DFT results

With PBEsol on HSE06 geometries, we obtain for a Ga dangling bond (backed by two As and one O) (charge -1; 0.2 Å into the GaAs from the interface; nearest its centre are Ga at 0.0 Å, O at 2.3 Å and As at 2.6 Å) in a stack of Al₂O₃/Ga-terminated GaAs(001) (remark: atoms' shifts narrowly missed their lab check; one small model of the interface; includes a wider rearrangement of the stack) an initial-state Ga 2p binding-energy shift caused by the defect (one atom 0.0 Å from the defect's centre) of -0.70 eV, an initial-state O 1s binding-energy shift caused by the defect (one atom 2.3 Å from the defect's centre) of -0.71 eV, an initial-state As 3d binding-energy shift caused by the defect (one atom 2.6 Å from the defect's centre) of -0.28 eV, an initial-state As 3d binding-energy shift caused by the defect (one atom 2.7 Å from the defect's centre) of -0.43 eV, an initial-state O 1s binding-energy shift caused by the defect (one atom 3.0 Å from the defect's centre) of -0.51 eV and an initial-state Al 2p binding-energy shift caused by the defect (one atom 3.1 Å from the defect's centre) of -0.90 eV.